Simulation summary

crystal & space group & theory & remark & formation energy [eV/atom] & experimental value \\
\hline
FrCsAgInCl6 & #216 & PBEsol+SOC & doubtful: it includes the strain energy of another functional's geometry & -1.4 & - \\
barium calcium gold antimonide (BaCaAuSb) & #216 & SevenNet-l3i5 (machine-learned potential) & - & -0.9 & - \\
Ti4NbCo5 & P4/mmm & GGA-PBEsol & - & -0.4 & - \\
titanium tin platinum selenide (TiSnPtSe6) & #149 & r²SCAN+rVV10+SOC & - & -0.7 & - \\
zirconium iron germanide (Zr8Fe3Ge) & #89 & r2SCAN meta-GGA & - & -0.2 & - \\
Cs2Pb2I2Cl3Br & Amm2 & r²SCAN+SOC & - & -1.5 & - \\
HfSc3Ta4Ga4 & I4mm & r2SCAN meta-GGA & - & -0.4 & - \\
BaCuZnAl intermetallic & #160 & PBEsol+D3(BJ) & - & -0.2 & - \\
Au2Ga2SSe3 & #5 & optPBE-vdW & - & -0.4 & - \\
sodium niobium oxide (Na7NbO6) & #146 & MACE-MPA-0 (machine-learned potential) & - & -1.8 & - \\
PtSn2S5Se & #156 & GGA-PBEsol & doubtful: it includes the strain energy of another functional's geometry & -0.4 & - \\
PdGeSi & #107 & optB88-vdW & - & 0.1 & - \\
WNb intermetallic & #227 & MS0 & - & -0.1 & - \\
LaPt2Al2 intermetallic & #139 & r2SCAN meta-GGA & - & -1.2 & - \\
Ge2SO3 & P21 & r2SCAN meta-GGA & - & -1.4 & - \\
Be3ZnSeTe3 & #160 & AM05 & doubtful: it includes the strain energy of another functional's geometry & -0.4 & - \\
bismuth selenide (Bi2Se3) & #11 & DFT-LDA & doubtful: it includes the strain energy of another functional's geometry & -0.3 & Bi2Se3 (tetradymite type, R-3m): formation enthalpy = -140 kJ/mol (273 K) \\
VAu intermetallic & #129 & MACE-MPA-0 (machine-learned potential) & - & 0.0 & - \\
cesium tantalum fluoride (CsTaF3) & #221 & r²SCAN+D3(BJ) & - & -2.0 & - \\
HfZr3Se6Te2 & #156 & rev-vdW-DF2 & doubtful: it includes the strain energy of another functional's geometry & -1.2 & - \\
lithium silver lead fluoride (LiAgPbF6) & #149 & optB88-vdW & - & -2.0 & - \\
FePt5 & Cmmm & r²SCAN+rVV10 & - & -0.2 & - \\
Ba3Bi2 intermetallic & #164 & HSE06 hybrid DFT & - & -1.1 & - \\
AgLaPt & P4/nmm & MACE-MPA-0 (machine-learned potential) & - & -0.8 & - \\